Calculated properties

Formula, Space group, Method, Result
NaCa2OsO6, "P21/c, No. 14", r2SCAN, maximum ρλ over the transport axes 387 ×10⁻¹⁶ Ω m²; transport spin polarization 100 %
Zn5GaAl2, "Pbam, No. 55", r2SCAN, maximum ρλ over the transport axes 7.58 ×10⁻¹⁶ Ω m²
Pt13B2, "P-1, No. 2", r2SCAN, maximum ρλ over the transport axes 8.38 ×10⁻¹⁶ Ω m²
PdSbO4, "Cmmm, No. 65", r2SCAN, maximum ρλ over the transport axes 64.1 ×10⁻¹⁶ Ω m²
Hf4ZnC2As, "P-6m2, No. 187", r2SCAN, maximum ρλ over the transport axes 55.2 ×10⁻¹⁶ Ω m²
Hf5Sn3O, "P63/mcm, No. 193", r2SCAN, maximum ρλ over the transport axes 32.6 ×10⁻¹⁶ Ω m²
hcp hafnium, -, r2SCAN, maximum ρλ over the transport axes 14.8 ×10⁻¹⁶ Ω m²
Hf2ZrIn, I4/mmm, r2SCAN, maximum ρλ over the transport axes 45.2 ×10⁻¹⁶ Ω m²
La2Ir, "Pnma, No. 62", r2SCAN, maximum ρλ over the transport axes 27.8 ×10⁻¹⁶ Ω m²
Ta5Tc4Os, P4/mmm, r2SCAN, maximum ρλ over the transport axes 26.0 ×10⁻¹⁶ Ω m²
Co6Ni5Ir, Cmmm, r2SCAN, maximum ρλ over the transport axes 9.51 ×10⁻¹⁶ Ω m²; transport spin polarization 56 %
V5Mo5Cr2, "C2/m, No. 12", r2SCAN, maximum ρλ over the transport axes 12.6 ×10⁻¹⁶ Ω m²
Ca3Ir2Ga3, "Pnma, No. 62", r2SCAN, maximum ρλ over the transport axes 76.9 ×10⁻¹⁶ Ω m²
o-Ni4B3, -, r2SCAN, maximum ρλ over the transport axes 22.6 ×10⁻¹⁶ Ω m²
NiCu3, "R-3m, No. 166", r2SCAN, maximum ρλ over the transport axes 7.98 ×10⁻¹⁶ Ω m²
Yb7Au3, P63mc, r2SCAN, maximum ρλ over the transport axes 38.0 ×10⁻¹⁶ Ω m²
Sc4Zr2S9, "P-3c1, No. 165", r2SCAN, maximum ρλ over the transport axes 101 ×10⁻¹⁶ Ω m²
HfTa5C6, "C2/m, No. 12", r2SCAN, maximum ρλ over the transport axes 10.2 ×10⁻¹⁶ Ω m²
Th5Ge4As, "I4/m, No. 87", r2SCAN, maximum ρλ over the transport axes 34.3 ×10⁻¹⁶ Ω m²
Sr2Mg2Zn, C2/c, r2SCAN, maximum ρλ over the transport axes 39.8 ×10⁻¹⁶ Ω m²
Ba3Pt2, P-3m1, r2SCAN, maximum ρλ over the transport axes 26.6 ×10⁻¹⁶ Ω m²
ZrCoGe3, "Cmmm, No. 65", r2SCAN, maximum ρλ over the transport axes 51.5 ×10⁻¹⁶ Ω m²
Tm2Cr2C3, C2/m, r2SCAN, maximum ρλ over the transport axes 56.4 ×10⁻¹⁶ Ω m²
Ti5VC5, "C2/m, No. 12", r2SCAN, maximum ρλ over the transport axes 17.8 ×10⁻¹⁶ Ω m²
Pt2RhAl, "Cmmm, No. 65", r2SCAN, maximum ρλ over the transport axes 9.88 ×10⁻¹⁶ Ω m²
Ni5InAl4, P4/mmm, r2SCAN, maximum ρλ over the transport axes 9.92 ×10⁻¹⁶ Ω m²
CaIrPtGe2, P4/nmm, r2SCAN, maximum ρλ over the transport axes 37.9 ×10⁻¹⁶ Ω m²
YMg4Ag, "P-62m, No. 189", r2SCAN, maximum ρλ over the transport axes 25.6 ×10⁻¹⁶ Ω m²
Ca2Au3In6, "P-62m, No. 189", r2SCAN, maximum ρλ over the transport axes 38.7 ×10⁻¹⁶ Ω m²
YNi4P2, "R-3m, No. 166", r2SCAN, maximum ρλ over the transport axes 29.6 ×10⁻¹⁶ Ω m²
CaCoC2, "Amm2, No. 38", r2SCAN, maximum ρλ over the transport axes 950 ×10⁻¹⁶ Ω m²
Sr3YPd8, "R3m, No. 160", r2SCAN, maximum ρλ over the transport axes 23.0 ×10⁻¹⁶ Ω m²